Q: What does ωB97M-V/C-PCM//B3LYP-D4 give for the aqueous cleavage of the Zr-O bond of Zr(OH)3-OZr(OH)3 (a cluster model of ZrO2) by H2PO4⁻ (3 further explicit waters, etchant at 1 mol/L, a path on which the metal first binds the new group) (remark: this method missed its lab check; in ωB97M-V/SMD it lies below a neighboring minimum, so is no barrier from that side; includes the metal's uptake of water; the metal may hold too few waters; forms with a further bridge, which can be much lower, were left out)?
A: The Gibbs energy of the second transition state relative to the separated reactants (H transfer, 25 °C) is -131.0 kJ/mol.

Q: What does r2SCAN+rVV10 give for the band of the bend of OH bonded to three Al (the lower in wavenumber of 2 such; 3 modes per cell) at the reacting site before the step O-H* + SiMe3(NMe2) → O-SiMe3* + HNMe2 on OH-terminated α-Al2O3(1-102) with 4.1 terminal OH nm⁻² and 4.1 bridging OH nm⁻² (in-plane cell area of 1.2 nm²) (remark: not checked against measurements)?
A: The infrared intensity (per cell, field normal to the surface) is 29 km/mol.

Task: estimate the RPBE on r2SCAN geometries result for an Ir(C) center in TiC in Fm-3m, no. 225 (remark: not checked against measurements).
Answer: solution energy (against bulk Ir and diamond) 5.45 eV

Task: estimate the r2SCAN+rVV10//rev-vdW-DF2 result for CH3O adsorbed on the (0001) surface of ruthenium precovered with 1.3 dmpd per nm² (1.59 nm² cell, dmpd: 2,4-dimethylpentadienyl) (remark: the same calculation in rev-vdW-DF2 missed its lab check on clean surfaces).
Answer: formation energy (against CH4(g), H2O(g) and H2(g)) 0.46 eV

Task: estimate the HSE06 on r2SCAN geometries result for a Ga atom (bonded to 4 O at 1.81 to 1.88 Å) (the 2nd highest in coupling of 3 such) in amorphous In-Ga-Zn oxide (In:Ga:Zn = 1:3:2) (defect-free, quenched sample 6) (remark: such values missed their lab check; a learned potential made the glass).
Answer: quadrupole coupling C_Q of ⁷¹Ga 15.9 MHz

Task: estimate the PBEsol ΔSCF on HSE06+D3(BJ) geometries result for a Hf atom (bonded to 7 O at 2.05 to 2.54 Å and 1 F at 2.08 Å; bonded to the added F; 3.0 Å into the amorphous HfO2 from the interface) at an O dangling bond (backed by two Hf) with F in place of the O (charge 0; 1.4 Å into the amorphous HfO2 from the interface) in a stack of a-HfO2/ML-WSe2 (remark: atoms' shifts narrowly missed their lab check; one small model of the interface; the frozen core made Hf's shifts 21% too large in test molecules).
Answer: core-level Hf 4f binding-energy shift (relative to the mean line inside the amorphous HfO2 without the defect) 0.83 eV, initial-state part of the Hf 4f shift (relative to the mean line inside the amorphous HfO2 without the defect) 0.88 eV and final-state (screening) part of the Hf 4f shift (relative to the mean line inside the amorphous HfO2 without the defect) -0.05 eV

Q: What does r2SCAN meta-GGA give for an In atom (bonded to 5 O at 2.09 to 2.18 Å) in In-Ga-O in the amorphous phase (In:Ga at. ratio 1:2) (quenched structure 5, no defects) (remark: such values missed their lab check, which had only other elements; a learned potential made the glass)?
A: The quadrupole coupling C_Q of ¹¹⁵In is 178 MHz and the field-gradient asymmetry η is 0.75.

Q: What does r2SCAN+rVV10 give for the reaction B-O + H2S → B-SH + H-O of one molecule with one B-O bond in BPSG dielectric containing three boron and two phosphorus atoms per 14 silicon atoms (represented by Si28B6P4O75) (one typical 1.35 Å bond, attacked B coordination: 3 O, leaving O coordination: 1 B + 1 Si, angle at leaving O: 142°, molecule adjacent, before reaction) (remark: the glass is a bond-switching model)?
A: The distance from the attacked B to the leaving O is 1.35 Å, the distance from the attacked B to the molecule's S is 4.31 Å, the distance from the molecule's S to the transferred H is 1.34 Å and the distance from the leaving O to the transferred H is 4.65 Å.

Q: What does GGA-PBEsol give for the band of the O-H stretch of weakly hydrogen-bonded OH bonded to Si (the higher in wavenumber of 2 such; 3 modes per cell) at the reacting site before the step O-H* + SiPh(OMe)3 → O-SiPh(OMe)2* + MeOH on α-cristobalite SiO2(101) with 4.9 single silanols per nm² (1.6 nm² cell) (remark: not checked against measurements)?
A: The infrared intensity (per cell, field normal to the surface) is 4.5 km/mol.

Q: What does RPBE give for zirconium atom replacing rhodium at the Σ3 [1-10](112) symmetric tilt grain boundary in RhAl of CsCl type (Γ = 1/0.87 atoms/nm²) (remark: not checked against measurements)?
A: The segregation energy from a substitutional site in bulk RhAl (negative if bound) (most stable site) is -1.20 eV.

Q: What does HISS give for an O vacancy plus added NH near the interface between amorphous SiO2 and the amorphous InGaZnO4 beneath it (in the amorphous InGaZnO4, 1.3 Å away from interface 1) (remark: one site in one model; a metastable level in HSE06; the glass itself may hold the carrier; the passivant doesn't stay bonded at the defect; the defect moves or rebonds away from this site; includes a wider rearrangement of the stack; an unsure charge correction; the same calculation in HSE06 missed its lab check)?
A: The transition level above valence band of amorphous InGaZnO4 (+5/+4) is 3.31 eV.

Task: estimate the DFT-LDA result for Pca2₁ HfO2 with Sr on 3.12% and Nb on 6.25% of the cation sites (stress-free, one SQS (Hf29Nb2SrO64), homogeneous switching, polar layers become spacers and spacers become polar) (remark: not checked against measurements).
Answer: energy of the reversed state relative to the start, with the dopants left in place -0.5 meV per formula unit and spontaneous polarization (half the charge switched along c) 57.0 μC/cm²

Q: What does r2SCAN+rVV10 give for an O vacancy near the interface of amorphous La2O3 on amorphous SiO2 (1.2 Å into the amorphous SiO2 from interface 1, total charge 0, reaction: Si-Si + a free H atom → Si• + H-Si, or a bridge of H) (remark: one path at one site in one model; may include a change elsewhere in the stack; the start is hardly a minimum; not checked against measurements)?
A: The forward barrier is 0.01 eV and the reaction energy (final less initial state) is -1.24 eV.

Task: estimate the r2SCAN meta-GGA result for Si on Hf's site next to Ta on Hf's site in HfZrO4 in Pc (an ordered alloy, in its lowest form at each charge) (remark: not checked against measurements).
Answer: lowest principal value of the elastic dipole (positive if it expands the crystal) (charge -1, Fermi level at the valence band top) -5.2 eV, middle principal value of the elastic dipole (positive if it expands the crystal) (charge -1, Fermi level at the valence band top) 6.5 eV and highest principal value of the elastic dipole (positive if it expands the crystal) (charge -1, Fermi level at the valence band top) 7.4 eV

Q: What does r2SCAN meta-GGA give for the 13 O atoms (those within 4 Å of the defect) at an O vacancy holding one H (charge +1; as H on metal; the missing O was bonded to 2 Ga and 1 Zn; nearest metals Ga at 1.5 Å, Ga at 2.1 Å, Zn at 2.3 Å, Ga at 3.3 Å and Ga at 3.4 Å) in Ga-Zn-O in the amorphous phase (Ga:Zn at. ratio 1:1) (remark: not checked against measurements; a learned potential made the glass; without the cell's charged background, about 0.2 eV higher per unit of positive charge)?
A: The mean initial-state O 1s binding-energy shift (relative to the same atoms without the defect) is 0.12 eV.

Q: What does PBE0-D3(BJ)//ωB97X-D3(BJ) (ωB97X-V for some structures) give for the gas-phase protolysis Ru(CH3)Cp(CO)2 + HCl → Ru(CH3)Cl(CO)2 + CpH (remark: the same calculation in ωB97M-V missed its lab check on activation energies; part of the path wasn't followed, so the barrier may be higher)?
A: The activation enthalpy at 298 K (from separated reactants, singlet path) is 113.9 kJ/mol.